Computed values

Crystal & Symmetry & System & Functional & Remark & Result \\
\hline
calcite-type indium borate & R-3c & - & r2SCAN & - & directional harmonic mean hole mass ⟨1/m$_h$*⟩⁻¹ 1.566 m0 \\
C4H5N3O5 & P-1 & -3.6% biaxial strain in the (001) plane & SOGGA & doubtful & directional harmonic mean hole mass ⟨1/m$_h$*⟩⁻¹ 5.797 m0 \\
CsNaInBi & R3m & - & HLE17 & - & directional harmonic mean hole mass ⟨1/m$_h$*⟩⁻¹ 0.517 m0 \\
Cs$_4$Ag$_2$PBi & Amm2 & - & r2SCAN & - & directional harmonic mean hole mass ⟨1/m$_h$*⟩⁻¹ 1.284 m0; optical transition energy (median) 3.367 eV \\
Na8Mo2N4SO3 & P1 & at 7.5 GPa & PBEsol & doubtful & directional harmonic mean hole mass ⟨1/m$_h$*⟩⁻¹ 5.390 m0 \\
tetragonal lanthanum vanadate & - & uniaxially strained by -1% along [100] & r2SCAN & doubtful & directional harmonic mean hole mass ⟨1/m$_h$*⟩⁻¹ 1.521 m0 \\
K$_2$SnCl$_4$I$_2$ & I4/mmm & - & r2SCAN & - & directional harmonic mean hole mass ⟨1/m$_h$*⟩⁻¹ 1.189 m0; optical transition energy (median) 8.147 eV \\
KPH & P1 & uniaxially strained by +3% along [100] & TASK & doubtful & directional harmonic mean hole mass ⟨1/m$_h$*⟩⁻¹ 2.403 m0 \\
hafnon (hafnium silicate) & - & uniaxially strained by +0.5% along [001] & GAM & - & directional harmonic mean hole mass ⟨1/m$_h$*⟩⁻¹ 2.426 m0; strain energy per atom 0.243 meV per atom; uniaxial stress σ (positive in tension) 1.766 GPa \\
CIn4Cl6O & R3m & - & LDA & doubtful & directional harmonic mean hole mass ⟨1/m$_h$*⟩⁻¹ 1.090 m0 \\
In2AlP2As & Cm & - & r2SCAN & - & directional harmonic mean hole mass ⟨1/m$_h$*⟩⁻¹ 0.222 m0 \\
GaAl4AsSb4 & Imm2 & at 3 GPa & TASK & - & directional harmonic mean hole mass ⟨1/m$_h$*⟩⁻¹ 0.231 m0 \\